Calculated properties

crystal & space group & case & theory & remark & result & measured \\
\hline
Ni$_{3}$PtSi$_{4}$ & Pmc2$_{1}$, no. 26 & Sn$_\text{Si}$ (site 2 of 4), 6.25% Sn & GGA-PBE & - & density of states within about 0.4 eV of the Fermi energy 0.283 states/eV per atom & - \\
ZnCdSeTe & P3m1, no. 156 & neutral V$_\text{Zn}$, 36-atom cell, from the pure elements & GGA-PBE & doubtful: it includes the strain energy of another functional's geometry & ΔE$_{f}$ 2.17 eV & - \\
Hf2S3Se & Cm & - & r2SCAN+rVV10 & doubtful & electron effective mass 0.54 m0 & - \\
bcc Fe & Im-3m, no. 229 & (001) slab, 15.6 Å film & GGA-PBE & - & density of states within about 0.2 eV of the Fermi energy 1.085 states/eV per atom; spin polarization P close to the Fermi level -1.93 %; largest on-site spin moment 2.922 Bohr magnetons & - \\
Pd4Se & P-421c & (001) surface, 11.3 Å film & r²SCAN & - & density of states within about 0.2 eV of the Fermi energy 0.580 states/eV per atom & - \\
Sn$_{5}$GeSi$_{2}$ & Cm, no. 8 & - & vdW-DF-C09 & - & formation energy from the elements 0.10 eV/atom & - \\
MoWN$_{2}$ & P3m1, no. 156 & neutral V$_\text{N}$ (next to 3 Mo and 1 W), 36-atom cell & r²SCAN & - & avg. 1NN radial relaxation around the defect (+ outward, − inward) -0.095 Å; maximum host-atom displacement 0.128 Å & - \\
NbP & I4$_{1}$md, no. 109 & (110) slab, 5.9 Å film & revPBE & - & workfunction 3.71 eV & - \\
zinc-blende AlN & - & neutral H$_\text{i}$, 54-atom cell & r²SCAN & doubtful & total spin moment per cell 0.333 Bohr magnetons; largest on-site spin moment 0.001 Bohr magnetons & - \\
GaScYN$_{3}$ & P3m1, no. 156 & Pb$_\text{Ga}$, 1 in 4 & TPSS & doubtful: it includes the strain energy of another functional's geometry & substitution energy 3.28 eV & - \\
SnGeSi$_{4}$N$_{8}$ & Pm, no. 6 & neutral V$_\text{Si}$ (site 3 of 4), 28-atom cell & HSE06@PBE & - & calculated largest gap near E$_{F}$ 1.386 eV; calculated occupied-unoccupied gap 1.386 eV & - \\
ilmenite-type TaLiO$_{3}$ & R-3, no. 148 & (0001) slab, 19.3 Å film & GGA-PBEsol & - & calculated lowest direct bandgap 4.407 eV & bulk TaLiO3 (R3c): smallest direct gap = 4.9 eV (298 K) \\